Crystal & Case & Functional & Si–Ge distance to the leaving group [Å] & Magnitude of the unstable-mode frequency [cm^-1] \\
\hline
aqueous F⁻ + SiH$_{2}$(GeH$_{3}$)-GeH$_{3}$ (SiGe cluster model), fourth transition state of Si-Ge bond cleavage & 4 further explicit waters, etchant at 1 mol/L, associative path; at this point: H transfer & B3LYP-D4/C-PCM & 4.293 & 1296 \\